First-principles data

Compound  Space group  Method  Remark  Result
lutetium palladium platinum silicide (Lu₄Pd₃PtSi₄)  C2  DFT-PBEsol  doubtful: it relaxed to a cell whose proportions differ from the given one's by over 8%  electronic density of states near the Fermi level (within about 0.4 eV) 0.578 states/eV per atom; energy of mixing ΔE_mix (reference states: LuPtSi and LuPdSi, both in space group I41md) -0.316 meV atom⁻¹
Hf2Nb4CN5  P3m1  BEEF-vdW  -  electronic density of states near the Fermi level (within about 0.4 eV) 0.322 states/eV per atom